{"compound": "Cr₂Rh₂Ta₇V", "space_group": "No. 8", "method": "hybrid DFT (HSE06)", "mean density of states in a window of roughly ±0.4 eV centred on EF [states/eV per atom]": 0.433, "enthalpy of mixing ΔH_mix from the Cmmm end members V₄CrRh and Ta₄CrRh [meV/atom]": 29.31}
{"compound": "6H-barium ruthenium trioxide", "space_group": "No. 194", "system": "point defect H_O (site 1 of 2), substituted fraction x = 1/18", "method": "DFT (r2SCAN)", "mean density of states in a window of roughly ±0.4 eV centred on EF [states/eV per atom]": 0.618}
{"compound": "Ag₃AlGaPt", "space_group": "No. 6", "method": "hybrid DFT (HSE06)", "mean density of states in a window of roughly ±0.4 eV centred on EF [states/eV per atom]": 0.228}
{"compound": "AlMg₄Sn", "space_group": "No. 123", "method": "HSEsol", "mean density of states in a window of roughly ±0.4 eV centred on EF [states/eV per atom]": 0.293}
{"compound": "Al₂GaN₂P", "space_group": "No. 156", "method": "MS0", "mean density of states in a window of roughly ±0.4 eV centred on EF [states/eV per atom]": 0.035}
{"compound": "Al₃Ir₂Rh", "space_group": "No. 123", "system": "neutral point defect Al_Ir, 24 atoms per supercell", "method": "hybrid DFT (HSE06)", "mean density of states in a window of roughly ±0.4 eV centred on EF [states/eV per atom]": 0.219}
{"compound": "ordered Sn₀.₂₅Ge₀.₇₅", "space_group": "No. 166", "method": "LAK", "mean density of states in a window of roughly ±0.4 eV centred on EF [states/eV per atom]": 0.055}
{"compound": "Sn₃Y₅", "space_group": "No. 193", "system": "point defect Lu_Y (15-fold site), substituted fraction x = 1/20", "method": "HSEsol", "mean density of states in a window of roughly ±0.4 eV centred on EF [states/eV per atom]": 0.460}
{"compound": "Sn3Ge5", "space_group": "P-4m2", "method": "DFT (PBEsol)", "mean density of states in a window of roughly ±0.4 eV centred on EF [states/eV per atom]": 0.094}
{"compound": "BaMg4Ge3", "space_group": "P4/mmm", "system": "neutral Ge vacancy (8-fold site), 32-atom cell", "method": "BEEF-vdW", "mean density of states in a window of roughly ±0.4 eV centred on EF [states/eV per atom]": 0.258}
{"compound": "Ti3WAl2", "space_group": "P4/mmm", "system": "neutral He interstitial, 24-atom cell", "method": "DFT (r2SCAN)", "mean density of states in a window of roughly ±0.4 eV centred on EF [states/eV per atom]": 0.649}
{"compound": "S₂Sc₃Si", "space_group": "No. 12", "system": "point defect Ti_Sc (site 1 of 2), substituted fraction x = 1/15", "method": "hybrid DFT (HSE06)", "mean density of states in a window of roughly ±0.4 eV centred on EF [states/eV per atom]": 0.273}
{"compound": "AuC₂InTi₄", "space_group": "No. 187", "system": "point defect Pb_In, substituted fraction x = 1/4", "method": "hybrid DFT (HSE06)", "mean density of states in a window of roughly ±0.4 eV centred on EF [states/eV per atom]": 0.432}
{"compound": "MgScCu2", "space_group": "P4/mmm", "system": "Zn substituting for Cu, 1 in 16", "method": "TASK", "mean density of states in a window of roughly ±0.4 eV centred on EF [states/eV per atom]": 0.445}
{"compound": "AuS₂Sc₄Se", "space_group": "No. 10", "system": "neutral point defect V_Se, 32 atoms per supercell", "method": "HISS", "mean density of states in a window of roughly ±0.4 eV centred on EF [states/eV per atom]": 0.447}
{"compound": "Cu₈NbV₃", "space_group": "No. 12", "method": "BEEF-vdW", "mean density of states in a window of roughly ±0.4 eV centred on EF [states/eV per atom]": 0.859, "enthalpy of mixing ΔH_mix from the Immm end members NbCu₂ and VCu₂ [meV/atom]": 0.763}